Calculated properties

Crystal; Symmetry; Case; Method; Remark; Result
Y₃Al₅O₁₂ garnet; -; Cl interstitial (Clᵢ); r2SCAN with HSE06 band edges; "a lower state may be missing; the guest may have taken a host atom's site"; "zero-phonon line for hole capture in charge state -1 3.35 eV; reorganization energy for hole capture by the q = -1 defect 1.89 eV; luminescence band width at 300 K for capture of a hole by the defect with charge -1 0.81 eV"
4H-SiC; -; P atom occupying a Si lattice site next to the F interstitial (P_Si–Fᵢ), 4H polytype, charge +1, spin 1/2, on the quasi-cubic site of Si, about C1 symmetry, nucleus: C with 4 Si at 1.87 to 1.89 Å, 2.68 Å from the atom with the most spin; PBEsol on HSE06 geometries; this charge is never the stable one; "¹³C isotropic hyperfine parameter a_iso 34.5 MHz; axial component b of the carbon-13 hyperfine tensor (A∥ = a + 2b) 6.70 MHz; net unpaired spin inside the atomic Voronoi polyhedron 0.067 electrons"
hydroxylated wurtzite ZnO(10-10) with 3.0 on-top OH, 3.0 μ-OH and 3.0 H₂O per square nanometre; -; "Ga atom (in C2H6Ga; bonded to 2 C, and to 2 O of the surface) of the adsorbed product of the step O-H* + GaMe3 → O-GaMe2* + CH4, θ = 0.75 nm⁻²"; HSE06 ΔSCF on r2SCAN+rVV10 geometries; "its lab check passed, but had no case like this; its calibration, in a metal, may not carry over; the product may have lower forms"; EB(Ga 2p3/2) (adsorbate-free surface E_vac = 0, calibrated to one experimental line) 1121.85 eV
Si; -; substitutional Au atom next to a substitutional Ga atom (Au_Si–Ga_Si), charge +1, spin 1/2, about Cs symmetry, nucleus: Au with 3 Si at 2.42 to 2.44 Å and 1 Ga at 2.64 Å, part of the defect, 2.42 Å from the atom with the most spin; hybrid DFT (HSE06); -; "net unpaired spin inside the atomic Voronoi polyhedron 0.159 electrons; s-orbital spin population in the atom's PAW sphere -0.004 electrons; p-orbital spin population in the atom's PAW sphere 0.083 electrons; d contribution to the site's PAW-sphere spin magnetisation 0.027 electrons"
AlN; -; Ru atom occupying an Al lattice site (Ru_Al), charge 0, spin 1/2, about C1 symmetry, nucleus: Al with 4 N at 1.86 to 1.89 Å, 3.21 Å from the atom with the most spin; hybrid DFT (HSE06); the isotropic part lacks core polarization; "²⁷Al Fermi contact coupling A_iso 23.3 MHz; axial part b of the aluminum-27 hyperfine interaction (A∥ = A_iso + 2b) 1.61 MHz"
Ge(100)-(2×1), with one Cl on each dimer atom, after adsorbing 12.5 O per nm²; -; 1.28 nm² cell; r2SCAN+rVV10; a rebuilt layer, which a real surface needn't reach; "⟨q_Bader⟩ before modification, lifted surface Ge bonded to 3 added O 0.52 e; post-modification mean Bader charge, lifted surface Ge bonded to 3 added O 2.40 e"
reaction Ru(tmm)(CO)3* → Ru(CO)3* + tmm* on Ru(10-15) precovered with 2.4 tmm per nm²; -; 1.69 nm² cell, tmm: trimethylenemethane; r2SCAN+rVV10//rev-vdW-DF2; "the same calculation in rev-vdW-DF2 missed its lab check on clean surfaces' barriers; the barrier may be far too high, as the path may not begin at the reactant's lowest pose"; TS energy vs. gas-phase reactant -3.27 eV
GaS monolayer on a polar single-layer CuBiP₂S₆ substrate; -; √3×√3 supercell stacked on 1×1 with a 30° rotation, lattice mismatch taken up by the polar layer, whose dipole points away from the GaS on its side without Cu; HSE06 on r2SCAN+rVV10 geometries; not checked against measurements; "valence band maximum relative to the vacuum above (at 0.35 of the way from Γ to K in the supercell's folded zone) -6.620 eV; fraction of the VBM state localized on layer 1 from the bottom 55 %; fraction of the VBM state localized on layer 2 from the bottom 45 %; conduction band minimum relative to the vacuum above (at K in the supercell's folded zone) -3.818 eV; proportion of the conduction-band-edge state localised in layer 1 from the bottom 97 %; proportion of the conduction-band-edge state localised in layer 2 from the bottom 3 %"
m-HfO₂(-111) fluorinated to 18.3 F atoms/nm²; -; recoil ejection of F from the surface, kick 25° from the outward normal at a random open azimuth to the outermost F, which has 1 F-Hf bond to the surface, 1.31 nm² cell at 0 K, single trajectory after a 8.179 eV recoil; r2SCAN molecular dynamics; -; "largest force drawing F back toward the surface 3.89 eV/Å; F rise at F_max 0.40 Å; emission angle with respect to the normal at the moment the fluorine escapes the surface 31 °; kinetic energy of F parallel to the surface at the moment of escape 0.46 eV; kinetic energy of the substrate when F clears the surface 0.15 eV; maximum atomic displacement in the slab as the F atom clears the surface 0.25 Å"
gas-phase dissociation NbF4(OtBu) → NbF3(OtBu) + F; -; -; PBE0-D3(BJ)//ωB97X-D3(BJ); not checked against measurements; BDE(0 K) 5.29 eV
alpha-quartz SiO₂; -; S atom occupying an O lattice site next to a Si vacancy (S_O–V_Si), charge -1, spin 1/2, about C1 symmetry, nucleus: S with 1 O at 1.63 Å and 1 Si at 2.26 Å, part of the defect and with the most spin; PBEsol on HSE06 geometries; "this charge is never the stable one; the isotropic part lacks core polarization"; "isotropic ³³S hyperfine constant 53.0 MHz; uniaxial hyperfine constant (A∥ − a)/2 of sulfur-33 60.4 MHz"
a-HfO₂ on a-In₂O₃; -; "In atom (bonded to 4 O at 2.02 to 2.34 Å and 1 N at 2.17 Å; bonded to the added N; 2.2 Å into the amorphous In2O3 from the interface) at an O vacancy with 2 N in place of 2 O beside it (charge +3; spin moment 1 μB; 1.0 Å into the amorphous In2O3 from the interface) in a stack"; PBEsol ΔSCF on HSE06 geometries; "atoms' shifts narrowly missed their lab check; one small model of the interface; the mean of any spin-split line; includes a wider rearrangement of the stack; an unsure alignment; atoms move off their sites; the defect has rebonded away from its first site"; In 3d binding energy shift relative to the average inside the defect-free amorphous In₂O₃ 0.09 eV
two MoSSe layers sliding from AbA BcB to AbA CaC stacking, the top one S-Mo-Se and the bottom one Se-Mo-S from below; -; εxx = εyy = +2%, atomic planes listed from the bottom, A/B/C for anions and a/b/c for cations; DFT (LDA); "not checked against measurements; the LDA lacks long-range dispersion"; interlayer adhesion energy 13.78 meV/Å^2
gas-phase dissociation SnH3(hmds)⁺ → SnH3 + hmds⁺ (rearranged); -; hmds: bis(trimethylsilyl)amido; ωB97M-V//ωB97X-D3(BJ); not checked against measurements; dissociation energy at 0 K 1.03 eV
bare InAs(110); -; band of the antisymmetric C-H stretch of CH3 bonded to Si (6 modes per cell) at the reacting site after the step SiMe3(NMe2) → SiMe3* + NMe2*, in-plane cell area of 1.6 nm²; r2SCAN+rVV10; the product may have lower forms; "lowest harmonic frequency in the band 3067 cm⁻¹; position of the band's highest-lying mode in the harmonic approximation 3108 cm⁻¹; harmonic wavenumber for polarization perpendicular to the surface 3080 cm⁻¹; band position (harmonic, electric vector parallel to the surface) 3088 cm⁻¹"
amorphous Ga-Zn oxide (Ga:Zn = 1:2); -; Zn atom (bonded to 3 O at 1.87 to 1.92 Å), defect-free, quenched sample 7; HSE06 on r2SCAN geometries; "such values missed their lab check; a learned potential made the glass"; ⁶⁷Zn C_Q 51.8 MHz
α-Al2O3; R-3c; B on O's site; r2SCAN with HSE06 band edges; -; "E_ZPL (electron capture, initial charge +3) 4.18 eV; relaxation energy for electron capture in charge state +3 3.11 eV"
clean TiN(100); -; Si atom (bonded to 2 Cl, and to N and Ti of the surface) of intact adsorbed SiCl2, θ = 0.86 nm⁻²; r2SCAN on r2SCAN+rVV10 geometries; -; "ground-state Bader charge of Si 1.59 e; final-state Bader charge of Si, including the core-hole charge 1.11 e; screening electrons gained by the adsorbate with the core hole (Bader count, which overstates charge transfer) 1.06"
bare Ir(111) surface; -; ordered monolayer of the thiol C6H5F9S (R-SH → RS* + ½ H2, R = 1H,1H,2H,2H-perfluorohexyl); rev-vdW-DF2; this kind of calculation missed its lab check; packing density with the lowest energy per molecule among 2.24, 2.62 and 3.14 2.62 molecules/nm²
(111) surface of palladium carrying 1.0 F per nm² on the terrace; -; etch step *PdF + *F → PdF2(g) (the Pd is an adatom, and takes F from the terrace), surface area of 1.05 nm² per cell; r2SCAN+rVV10; "r2SCAN+rVV10's magnetism here may be an artefact; the saddle may be that of another motion"; q_Bader(F, reacting atom) at the TS -0.66 e
amorphous In-Zn-O with In:Zn = 2:1; -; "O atom (bonded to 2 In and 2 Zn; 3.88 Å from the defect) at an O vacancy holding one H (charge +1; as H on metal; the missing O was bonded to 1 In and 2 Zn; nearest metals Zn at 1.9 Å, In at 1.9 Å, Zn at 2.4 Å, In at 3.4 Å and In at 3.5 Å)"; DFT (r2SCAN); "not checked against measurements; a learned potential made the glass; without the cell's charged background, about 0.2 eV higher per unit of positive charge; with the core hole its sign may differ"; "O 1s XPS binding energy shift (initial-state approximation) referenced to the mean of all O sites in the defect-free film -0.03 eV; initial-state ΔBE(O 1s) vs. the same atom without the defect -0.06 eV"
Ce-doped BaZrO₃ perovskite (1 Ce replacing Zr per 8 f.u.); -; SG R-3, σij = 0, pseudocubic a ≤ b ≤ c; DFT (PBEsol); not checked against measurements; "lattice constant a 4.202 Å; lattice parameter b 4.202 Å; c-axis length 4.202 Å; formula unit volume Vfu 74.21 Å3; ⟨B–X–B⟩ angle (B = octahedral cation, X = bridging anion) 167.6 °; largest deviation of α, β or γ from 90° 0.2 °"
beta-Si3N4; P63/m; interstitial H next to interstitial H, net spin 1 μB at charge -1 and 0 μB at charge -2, in a metastable form at charge -1; DFT (r2SCAN); "one charge is never the lowest (negative U); the pair isn't bound at some charges; such values missed their lab check"; "lattice relaxation energy in charge state -1, starting from the relaxed structure of charge state -2 0.81 eV; SHR in charge state -1, from the geometry of charge state -2 12; ħΩ (charge -1, -1/-2 configuration coordinate) 61 meV; lattice relaxation energy in charge state -2, starting from the relaxed structure of charge state -1 1.39 eV; SHR in charge state -2, from the geometry of charge state -1 16; ħΩ (charge -2, -1/-2 configuration coordinate) 83 meV"
Zr in place of one Cu atom in the top plane of the Cu(110) surface; -; -; BEEF-vdW on rescaled rev-vdW-DF2 geometries; the same calculation in rev-vdW-DF2 missed its lab check on pure metals; "substitutional energy of Zr at the Cu site (μ_Zr and μ_Cu from the pure solids) 0.62 eV; E_seg (vs. equivalent site 3.7 Å deep, negative when this site is preferred) 0.17 eV"
the reaction Ti(cyclo[CCHCHCHCH])(CH3)2(Cp)* → Ti(CH3)2(Cp)* + cyclo[CCHCHCHCH]* on Si-terminated C49-TiSi2(021) (axes a < c < b); -; -; RPBE//rev-vdW-DF2; DFT didn't follow the whole path; barrier height from the adsorbed reactant to the transition state 1.23 eV
aqueous reaction SiH₃-OH + H₃O⁺ (acid hydrolysis of the Si-O bond); -; associative attack at 1 molar etchant, with 3 more water molecules included explicitly; PBE0-D3(BJ)/SMD//B3LYP-D4; "this method missed its lab check; probably too high, as the hydronium must stay beside the bond"; "ΔG‡(25 °C, largest rise from reactants or any earlier minimum) 46.6 kJ mol⁻¹; log10 of the reaction rate per bond in 1/s from the Eyring equation at 25 °C with 1 M etchant 4.6"
Mg at the Σ7 (321)[-111] symmetric tilt grain boundary in fcc Rh; -; substituting on the most open Rh site, one solute atom per 0.81 nm²; DFT (r2SCAN); this method missed its lab check; dopant or impurity segregation energy, bulk Rh substitutional site as zero (negative if trapped) -0.10 eV
phosphorus-doped, titanium-deficient rutile TiO₂ (4 P_Ti and 1 Ti vacancy per 16-formula-unit supercell); -; stress-free P1 cell, most stable atomic arrangement found, axes from the ideal rutile unit cell (a ≤ b); DFT (PBEsol); "the same calculation in r2SCAN+rVV10 missed its lab check; the rutile cell can't hold a distortion that may lower it; the cell is polar, so this may be a frozen ferroelectric's response; undoped rutile TiO2 comes out much too soft"; "soft phonon frequency for polarization along a 78 cm⁻¹; ω_soft (E ∥ b) 78 cm⁻¹; frequency of the soft mode polarized along c 78 cm⁻¹; soft-mode share of the a-axis lattice permittivity 0.17; ratio of the soft-mode dielectric strength to the ionic permittivity along b 0.13; relative contribution of the soft mode to the lattice dielectric constant along c 0.13"
second transition state in the aqueous cleavage of the Si-N bond of Si(OPO(OH)2)(OH)2-NHSiH3 (a cluster model of nitride in phosphoric acid) by H2F3⁻; -; "3 further explicit waters, etchant at 1 mol/L, associative path; at this point: Si-N breaks"; B3LYP-D4/C-PCM; -; "Si–N(leaving group) distance 2.925 Å; magnitude of the imaginary vibrational frequency 31 cm⁻¹"
aqueous-phase oxidation of SiH₂(GeH₃)-GeH₃ (a model cluster for SiGe) with HOCl at the Si-Ge bond; -; one-step oxidation, [etchant] = 1 M, 3 extra explicit H2O; ωB97M-V/SMD//B3LYP-D4; "this method missed its lab check; only the oxidant's O transfer was searched, and its Cl transfer may be much faster; ωB97M-V's barriers for Ge and SiGe are far above those from measured etch rates"; "ΔG‡(25 °C, largest rise from reactants or any earlier minimum) 105.9 kJ mol⁻¹; log10 of the reaction rate per bond in 1/s from the Eyring equation at 25 °C with 1 M etchant -5.8; log k2 (Eyring, per bond, k2 in M⁻¹ s⁻¹, 25 °C, infinite dilution) -5.8"
ordered Ga₀.₅Al₀.₅Sb; P-4m2; C atom occupying a Sb lattice site (C_Sb), alloy with an ordered atomic arrangement; HSE06 + a hydrogenic model with r2SCAN's band mass; "spin-orbit coupling matters here, and is left out; not checked against measurements"; "(0/−) acceptor level above the valence band 0.02 eV; (0/−) acceptor level below the conduction band 1.07 eV"
As3≡Ga• dangling bond near the HfO₂/GaAs(110) interface; -; 1.0 Å into the GaAs from interface 2, the lower (110) face of GaAs against HfO2, total charge 0, reaction: Ga• + NH3 → Ga-NH2 + H; r2SCAN + transition-state theory with a kT/h prefactor; "one path at one site in one model; the released atom ends up bonded, not free; not checked against measurements"; "zero-point-corrected log10 of the reverse reaction rate in s⁻¹ at 125 °C 1.7; zero-point-corrected log10 of the reverse reaction rate in s⁻¹ at 400 °C 6.5"